{"formula": "Ir(111) surface reaction step IrCl(CO)3(s) + BH2(s) → Ir(CO)3(s) + BH2Cl(s), with (s) denoting an adsorbed surface species", "xc": "r²SCAN+rVV10//rev-vdW-DF2", "remark": "the same calculation in rev-vdW-DF2 missed its lab check; only an estimate, as no saddle converged; further bonds break past the saddle", "activation energy Ea (reference: reactants adsorbed separately) [eV]": 0.62}
{"formula": "reaction Ru(C2H5)Cp(CO)2* + H* → Ru(C2H5)(CO)2* + CpH* on Ru(0001) precovered with 7.5 H per nm²", "case": "surface cell area 1.59 nm²", "xc": "r²SCAN+rVV10//rev-vdW-DF2", "remark": "the same calculation in rev-vdW-DF2 missed its lab check on clean surfaces' barriers; a lower path, on which other bonds change too, may exist; DFT didn't follow the whole path", "activation energy Ea (reference: reactants adsorbed separately) [eV]": 1.67}
{"formula": "the reaction Zn(C2H5)* + RhF6* → Zn(C2H5)F* + RhF5* on Rh(111)", "xc": "rev-vdW-DF2", "remark": "this method missed its lab check; the saddle is only one stage's, and another may be higher; DFT didn't follow the whole path; the top lies below the separated reactants or products", "activation energy Ea (reference: reactants adsorbed separately) [eV]": -0.32}
{"formula": "reaction Mo(C6H6)2* + O* → Mo(cyclo[CCHCHCHCHCH])(C6H6)* + OH* on Mo(110)", "xc": "optB88-vdW//rev-vdW-DF2", "remark": "the same calculation in rev-vdW-DF2 missed its lab check", "activation energy Ea (reference: reactants adsorbed separately) [eV]": 1.40}
{"formula": "reaction Cu(hfac)* + O* → Cu(CF3C(O)CC(CF3)O)* + OH* on Cu(111)", "case": "hfac: hexafluoroacetylacetonate", "xc": "rev-vdW-DF2", "remark": "this method missed its lab check", "activation energy Ea (reference: reactants adsorbed separately) [eV]": 1.69}
{"formula": "step NH2* + O* → NH* + OH* on RuAl(100) with Al termination", "xc": "RPBE//rev-vdW-DF2", "remark": "a lower minimum lies just before the saddle", "activation energy Ea (reference: reactants adsorbed separately) [eV]": 0.77}
{"formula": "Al(CH3)2ClI* + TiI3* -> Ti(CH3)I3* + Al(CH3)ClI* on Al-terminated Al3Ti (110)", "xc": "optB88-vdW//rev-vdW-DF2", "remark": "the same calculation in rev-vdW-DF2 missed its lab check; only an estimate, as no saddle converged", "activation energy Ea (reference: reactants adsorbed separately) [eV]": 0.91}
{"formula": "the reaction Ni(EtCp)2* + H* → Ni(EtCp)* + EtCpH* on Al/Ni-terminated NiAl(110)", "case": "EtCpH: 1-ethylcyclopentadiene", "xc": "rev-vdW-DF2", "remark": "this method missed its lab check; the path may rise further; only an estimate, as no saddle converged", "activation energy Ea (reference: reactants adsorbed separately) [eV]": 1.14}
{"formula": "step MoOCl4* + H* → MoOCl3* + HCl* on Mo5Si3(110) with Si termination", "xc": "optB88-vdW//rev-vdW-DF2", "remark": "the same calculation in rev-vdW-DF2 missed its lab check", "activation energy Ea (reference: reactants adsorbed separately) [eV]": 2.09}
{"formula": "the reaction HI* + Br* → HBr* + I* on W(110)", "xc": "RPBE//rev-vdW-DF2", "activation energy Ea (reference: reactants adsorbed separately) [eV]": 0.24}
{"formula": "Langmuir–Hinshelwood step MoCl* + H* → Mo* + HCl* on Si-terminated Mo3Si(110)", "xc": "optB88-vdW//rev-vdW-DF2", "remark": "the same calculation in rev-vdW-DF2 missed its lab check", "activation energy Ea (reference: reactants adsorbed separately) [eV]": 1.78}
{"formula": "reaction Ir(acac)* + H* → Ir* + Hacac* on Si-terminated IrSi(011) (axes b < a < c)", "case": "Hacac: acetylacetone (enol), acac: acetylacetonate", "xc": "rev-vdW-DF2", "remark": "this method missed its lab check", "activation energy Ea (reference: reactants adsorbed separately) [eV]": 1.53}
{"formula": "the reaction NiCl2* + SiH3* → NiCl* + SiH3Cl* on Ni-terminated δ-Ni2Si(100) (axes b < a < c)", "xc": "RPBE//rev-vdW-DF2", "remark": "further bonds break past the saddle", "activation energy Ea (reference: reactants adsorbed separately) [eV]": 0.96}
{"formula": "elementary step MoO2Br2* + SiH3* → MoO2Br* + SiH3Br* on Si-terminated tetragonal MoSi2(112)", "xc": "rev-vdW-DF2", "remark": "this method missed its lab check", "activation energy Ea (reference: reactants adsorbed separately) [eV]": 1.05}
{"formula": "surface reaction AlH(CH3)2* + TiBr4* → AlH(CH3)2Br* + TiBr3* on the Al-terminated γ-TiAl(110) surface", "xc": "optB88-vdW//rev-vdW-DF2", "remark": "the same calculation in rev-vdW-DF2 missed its lab check; the barrier may be too low, as DFT didn't follow the whole path", "activation energy Ea (reference: reactants adsorbed separately) [eV]": 1.23}
{"formula": "reaction Sc(Me-amd)3* + H* → Sc(Me-amd)2* + HMe-amd* on Al/Sc-terminated Al3Sc(111)", "case": "HMe-amd: N,N'-dimethylacetamidine, Me-amd: N,N'-dimethylacetamidinate", "xc": "r²SCAN+rVV10//rev-vdW-DF2", "remark": "the same calculation in rev-vdW-DF2 missed its lab check; the saddle is only one stage's, and another may be higher; DFT didn't follow the whole path", "activation energy Ea (reference: reactants adsorbed separately) [eV]": 1.37}